Simulation summary

Hf–O bond cleavage in Hf(OH)F2-OHf(OH)3 (a cluster model of HfO2) by F⁻ in aqueous solution (3 added explicit waters, c(etchant) = 1 mol/L, via initial addition of the new group to the metal) was studied in ωB97M-V/C-PCM//B3LYP-D4 (remark: this method missed its lab check; the metal has fewer neighbors than in many solids, so may react far more easily than its film; the metal may hold too few waters; ωB97M-V's barriers on metals are below measured ones; forms with a further bridge, which can be much lower, were left out), where its Δ‡G at 25 °C (greatest increase from the reactants or any preceding local minimum) equals 86.9 kJ/mol and its log10(k_Eyring/s⁻¹) per bond at 25 °C with 1 mol/L etchant equals -2.4.
hydrolytic cleavage of the silicon–germanium bond of the SiGe model compound Si(GeH3)2(OH)-GeH3 by H3O⁺ in aqueous acid (microsolvated by 3 additional H2O, c(etchant) = 1 mol/L, direct path without an adduct) was studied in ωB97M-V/SMD//B3LYP-D4 (remark: this method missed its lab check; probably too high, as the hydronium must stay beside the bond; ωB97M-V's barriers for Ge and SiGe are far above those from measured etch rates), where its Δ‡G at 25 °C (greatest increase from the reactants or any preceding local minimum) equals 138.9 kJ/mol, its log10(k_Eyring/s⁻¹) per bond at 25 °C with 1 mol/L etchant equals -11.5 and its base-10 logarithm of the second-order rate constant per bond in L/(mol·s) from the Eyring equation at 25 °C and infinite dilution equals -11.5.
Within ωB97M-V/SMD//B3LYP-D4, the oxidative attack of H2O2 together with HF on the Si–Si bond of the silicon model cluster SiH(SiH3)F-SiH3 in water (+3 explicit H2O, [preassociated etchant] = 1 M, stepwise oxidation) (remark: this method missed its lab check) is found to have a Δ‡G at 25 °C (greatest increase from the reactants or any preceding local minimum) of 81.2 kJ/mol and a log10(k_Eyring/s⁻¹) per bond at 25 °C with 1 mol/L pre-associated etchant of -1.4.
the aqueous cleavage of the Si-Ge bond of SiH(GeH3)2-GeH3 (a cluster model of SiGe) by NH2O⁻ (3 further explicit waters, etchant at 1 mol/L, associative path) was studied in ωB97M-V/C-PCM//B3LYP-D4 (remark: this method missed its lab check; ωB97M-V's barriers for Ge and SiGe are far above those from measured etch rates), where its Δ‡G at 25 °C (greatest increase from the reactants or any preceding local minimum) equals 56.4 kJ/mol and its log10(k_Eyring/s⁻¹) per bond at 25 °C with 1 mol/L etchant equals 2.9.
Within PBE0-D3(BJ)/SMD//B3LYP-D4, the aqueous Si-Si cleavage reaction between NH3 and the Si(SiH3)2(OH)-SiH3 cluster model of silicon (3 additional explicit waters, etchant concentration 1 mol/L, direct mechanism with no adduct formation, alternative to the lowest-energy path located) (remark: this method missed its lab check) is found to have a Δ‡G at 25 °C (greatest increase from the reactants or any preceding local minimum) of 121.5 kJ/mol.
the aqueous cleavage of the Si-C bond of Si(OH)3-CH3 (a cluster model of a low-k organosilicate) by HF (4 further explicit waters, etchant at 1 mol/L, an alternative to the lowest path found, associative path) was studied in ωB97M-V/SMD//B3LYP-D4 (remark: this method missed its lab check), where its Δ‡G at 25 °C (greatest increase from the reactants or any preceding local minimum) equals 168.8 kJ/mol.
NH3-mediated Ge–Si bond hydrolysis in GeH(SiH3)(OH)–SiH3 (SiGe cluster model) in water (3 additional explicit waters, etchant concentration 1 mol/L, direct mechanism with no adduct formation, alternative to the lowest-energy path located) was studied in ωB97M-V/SMD//B3LYP-D4 (remark: this method missed its lab check; ωB97M-V's barriers for Ge and SiGe are far above those from measured etch rates), where its Δ‡G at 25 °C (greatest increase from the reactants or any preceding local minimum) equals 124.5 kJ/mol.
Within DLPNO-CCSD(T)/CBS//B3LYP-D4 plus ωB97M-V/SMD solvation, HF2⁻-mediated Ge–Si bond scission in the SiGe model cluster GeH2F-SiH3 in water (3 additional explicit waters, etchant concentration 1 mol/L, direct mechanism with no adduct formation, alternative to the lowest-energy path located) (remark: this method missed its lab check; ωB97M-V's barriers for Ge and SiGe are far above those from measured etch rates) is found to have a Δ‡G at 25 °C (greatest increase from the reactants or any preceding local minimum) of 168.6 kJ/mol.
the Si-O bond-breaking step in wet etching of SiO2 (modeled by the Si(OH)F2-OSiH3 cluster) by liquid water (pure water, 4 explicit water molecules added, via the associative pathway) was studied in DLPNO-CCSD(T)/CBS//B3LYP-D4 plus ωB97M-V/SMD solvation (remark: this method missed its lab check), where its Δ‡G at 25 °C (greatest increase from the reactants or any preceding local minimum) equals 57.0 kJ/mol and its log10(k_Eyring/s⁻¹) per bond at 25 °C in pure water equals 2.8.
Within r2SCAN-D4/SMD//B3LYP-D4, Si(GeH3)2(OH)-GeH3 + NH4⁺/F⁻ (aqueous Si–Ge cleavage, SiGe cluster model) (associative route in 1 M pre-associated etchant with 3 extra explicit solvent waters) (remark: this method missed its lab check; ωB97M-V's barriers for Ge and SiGe are far above those from measured etch rates) is found to have a Δ‡G at 25 °C (greatest increase from the reactants or any preceding local minimum) of 47.8 kJ/mol and a log10(k_Eyring/s⁻¹) per bond at 25 °C with 1 mol/L pre-associated etchant of 4.4.
Within DLPNO-CCSD(T)/CBS//B3LYP-D4 plus ωB97M-V/SMD solvation, Si(SiH3)F2-H + H3O⁺ (aq), acid hydrolysis of the Si-H bond (Si cluster) (3 additional explicit H₂O, etchant at 1 mol L⁻¹, associative reaction path) (remark: this method missed its lab check; probably too high, as the hydronium must stay beside the bond) is found to have a Δ‡G at 25 °C (greatest increase from the reactants or any preceding local minimum) of 113.7 kJ/mol and a log10(k_Eyring/s⁻¹) per bond at 25 °C with 1 mol/L etchant of -7.1.
Within LC-ωPBE-D3(BJ)/SMD//B3LYP-D4, HF2⁻-mediated Si–O bond scission in the SiO2 model cluster SiF3-OSiH3 in water (3 additional explicit H₂O, etchant at 1 mol L⁻¹, associative reaction path) (remark: this method missed its lab check) is found to have a Δ‡G at 25 °C (greatest increase from the reactants or any preceding local minimum) of 27.7 kJ/mol and a log10(k_Eyring/s⁻¹) per bond at 25 °C with 1 mol/L etchant of 7.9.